Simulation summary

PBEsol + defect scattering theory predicts that NbSi2 (P6222) (remark: not checked against measurements; this defect holds the excess only above a site fraction of about 4e-08 at 400 °C) has a ρ$_{0}$ per at.% of excess Si, dilute limit, excess accommodated by off-center Si_Nb antisites of 56.8 μΩ cm.
LAK on r2SCAN geometries predicts that an O atom (bonded to 1 In and 4 Zn; 3.57 Å from the defect) at an O vacancy (charge 0; the missing O was bonded to 2 In and 2 Zn; nearest metals Zn at 1.6 Å, Zn at 1.8 Å, In at 1.9 Å, In at 2.8 Å and Zn at 2.9 Å) in a-In-Zn-O (cation ratio In:Zn = 1:3) (remark: such values missed their lab check; a learned potential made the glass) has a ¹⁷O C_Q of -1.23 MHz.
DD-PBE0 on HSE06 geometries gives a hydrogen–hydrogen defect pair (H$_\text{i}$–H$_\text{i}$) in monoclinic hafnium oxide (P2$_{1}$/c) (charge +1, spin 1/2, about C1 symmetry, nucleus: Hf with 7 O at 2.03 to 2.28 Å, 3.55 Å from the atom with the most spin) (remark: this charge is never the stable one) a net spin within the atom's Voronoi cell of 0.012 electrons.
rev-vdW-DF2 predicts that the reaction TiBr4(g) + 3 Al(CH3)3(g) → Al3Ti(s) + 5/2 C2H6(g) + 4 CH3Br(g) (remark: this method missed its lab check, putting depositions too far uphill) has a ΔE$_{rxn}$ (electronic) of 2.07 eV, a reaction Gibbs energy at 200 °C with all gaseous species at partial pressures of 1 bar of 1.79 eV, a reaction Gibbs energy at 300 °C with all gaseous species at partial pressures of 1 bar of 1.68 eV and a reaction Gibbs energy at 400 °C with all gaseous species at partial pressures of 1 bar of 1.59 eV.
ωB97X-D3(BJ) predicts that gaseous W(CH3)Cl5 has a dipole moment of 1.90 D.
r2SCAN on r2SCAN+rVV10 geometries predicts that an I atom (bonded to Zr, and to 3 Cu of the surface; one of 2 alike) of intact adsorbed ZrI4 on bare Cu(111) (coverage 1.14 per nm²) has a ground-state Bader charge of I of -0.45 e, a net Bader charge of the core-ionized iodine atom, core-hole charge included of -0.02 e and a ΔN$_{Bader}$ of the adsorbate (core-hole state minus ground state, overestimates charge transfer) of 0.73.
PBEsol + defect scattering theory predicts that Hf on Al's site in NiAl (Pm-3m) (remark: not checked against measurements) has a specific residual resistivity (dilute limit) of 6.57 μΩ cm per at.%.
r2SCAN+rVV10 gives one Mn atom on free-standing nanoporous graphene with a pore made by removing one carbon hexagon, its 6 rim atoms replaced by N (adatom at its adsorption site, supercell with 66 sheet atoms) a φ on the metal-atom side of 3.95 eV.
HSE06 on r2SCAN geometries gives an H atom (of a hydroxyl; nearest O at 0.981 and 2.00 Å; its O has Ga at 1.90 Å (which has 4 O), In at 2.17 Å (5 O)) at interstitial H (charge +1; as a hydroxyl; nearest metals Ga at 2.5 Å, Ga at 2.6 Å, In at 2.6 Å, Ga at 2.9 Å and Zn at 3.1 Å) in a-InGaZnO$_{4}$ (remark: such values missed their lab check, which had only other elements; a learned potential made the glass) a ²H quadrupole coupling C_Q (eQV_zz/h) of 0.248 MHz and an asymmetry parameter η of the electric field gradient tensor of 0.12.
rev-vdW-DF2 predicts that the Ti(NH)Br$_{3}$*-to-Ti(HBr)NBr$_{2}$* step over the N/Ti-terminated TiN(100) facet (remark: this method puts whole depositions too far uphill; a bond is so stretched that an adsorbate may be little more than its pieces) has a reaction energy with each species adsorbed separately of 2.29 eV.
r2SCAN with HSE06 band edges + a hydrogenic model with r2SCAN's band mass gives interstitial Al in zinc-blende ZnSe (F-43m) (remark: a lower state may be missing; the host's gap may be too narrow; the guest may have taken a host atom's site) a (0/+) charge transition level above the VBM of 2.40 eV and a donor ionization energy (0/+) of 0.02 eV.
r2SCAN on r2SCAN+rVV10 geometries predicts that an O atom (in a molecule with no bond to the surface; bonded to H and O; accepting an H bond from O, donating an H bond to O; one of 2 alike) of intact adsorbed H2O2 on amorphous Al2O3 with 7.2 OH per nm² (coverage 0.90 per nm²) (remark: one small patch, and a learned potential made the glass; the surface is metastable, as it has a lower form; less sure, as electrons probably drifted into a level that the hole pulls down) has a net Bader charge of the core-ionized oxygen atom, core-hole charge included of -0.40 e and a ΔN$_{Bader}$ of the adsorbate (core-hole state minus ground state, overestimates charge transfer) of 0.25.
ωB97X-D3(BJ) predicts that gaseous CrI3 (name: chromium triiodide) has a distance between the central Cr atom and a coordinating I atom of 2.454 Å and an I-Cr-I bond angle of 120 degrees.
HSE06 on r2SCAN+rVV10 geometries predicts that the P42/nmc tetragonal modification of Hf$_{0.5}$Zr$_{0.5}$O$_{2}$ (epitaxially strained to the (001) plane of the polar phase at -2% biaxial strain, in its own lowest-energy orientation, single Hf$_{16}$Zr$_{16}$O$_{64}$ SQS) (remark: not checked against measurements) has a theoretical band gap E$_{g}$ of 5.84 eV.
hybrid DFT (HSE06) gives a vacancy of In in bixbyite In2O3 (Ia-3) (charge -2, spin 1/2, on the In site with 6 O at a mean 2.19 Å, about C1 symmetry, nucleus: In with 6 O at 2.15 to 2.20 Å, 2.2 Å from the atom with the most spin) (remark: this charge is never the stable one; the isotropic part lacks core polarization) an isotropic hyperfine coupling constant a$_{iso}$ for ¹¹⁵In of -162 MHz and a ¹¹⁵In anisotropic HF coupling A$_{aniso}$ (A∥ = A$_{iso}$ + 2A_aniso) of -0.71 MHz.
PBE0-D3(BJ)//ωB97X-D3(BJ) gives the dissociation of an isolated AlH$_{3}$(PH$_{3}$) molecule into AlH$_{2}$(PH$_{3}$) and H⁻ upon capture of a free electron (remark: not checked against measurements) an E$_{th}$ (thermochemical, 0 K) of 2.77 eV.
CCSD(T)//ωB97X-D3(BJ) gives gaseous AlMe2Br (name: bromodimethylaluminium) a vertical IP of 10.11 eV and an adiabatic ionization energy of 9.49 eV.
binary-encounter-Bethe (BEB) theory on Hartree-Fock orbitals with an ωB97M-V threshold gives gaseous In(C5Me5) (name: (pentamethylcyclopentadienyl)indium) (remark: not checked against measurements) a total electron ionization (EI) cross-section maximum of 28.8 Å² and an E(σ$_{max}$) for electron-impact ionization of 72 eV.
optB88-vdW//rev-vdW-DF2 predicts that the reaction Ru(CH2CHCHCH2)(PhEt)* + O* → Ru(cyclo[C(CHCH3)CHCHCHCHCH])(CH2CHCHCH2)* + OH* on Ru(10-11) (PhEt: ethylbenzene) (remark: the same calculation in rev-vdW-DF2 missed its lab check; the barrier may be far too high, as the path may not begin at the reactant's lowest pose) has a ΔE‡ from the separately adsorbed reactants of 1.55 eV.
RPBE//rev-vdW-DF2 predicts that the reaction TiBr3* → TiBr2* + Br* on Si-terminated TiSi(210) (axes b < c < a) has a forward activation barrier from the adsorbed reactant of 0.53 eV.
a collision-limit estimate on CCSD(T)//PBE0-D3(BJ) gives the gas-phase reaction NbCl4(NEtMe) → NbCl4 + NEtMe (remark: not checked against measurements) a log10 of the upper limit to the high-pressure-limit rate constant (s⁻¹) at 200 °C of -8.6, a log10 of the upper limit to the high-pressure-limit rate constant (s⁻¹) at 300 °C of -3.7 and a log10 of the upper limit to the high-pressure-limit rate constant (s⁻¹) at 400 °C of -0.3.
transition-state theory on rev-vdW-DF2//r2SCAN+rVV10 predicts that the etch step CH2F2(g) → CH2F (on 1 Si) + F (on 1 Si) (CH2F2 breaking its C-F bond) on clean Si(100)-p(2×2) surface with buckled dimers (1.18 nm² supercell) (remark: not checked against measurements) has a log₁₀[r(1 Torr, 25 °C)/s⁻¹] for reaction from the gas phase (r per free site) of 2.0, a log₁₀[r(1 Torr, 250 °C)/s⁻¹] for reaction from the gas phase (r per free site) of 2.0, a log₁₀[r(1 Torr, 600 °C)/s⁻¹] for reaction from the gas phase (r per free site) of 2.3, a log₁₀ of the surface reaction rate constant k (s⁻¹) from the adsorbed state at 25 °C of 9.1 and a log₁₀ of the surface reaction rate constant k (s⁻¹) from the adsorbed state at 250 °C of 10.5.
r2SCAN on PBEsol geometries gives oxygen atoms randomly occupying nitrogen lattice sites in hafnium nitride (HfN) (Fm$\bar{3}$m) (N-site fraction 12%, overall site fraction 5.8/100) an electronic density of states at the Fermi energy, N(E$_{F}$) of 0.29 states/(eV atom).
r2SCAN-D4//ωB97X-D3(BJ) gives the dissociation of an isolated IrBr$_{2}$ molecule into IrBr and Br⁻ upon capture of a free electron (remark: not checked against measurements) an E$_{th}$ (thermochemical, 0 K) of 0.35 eV.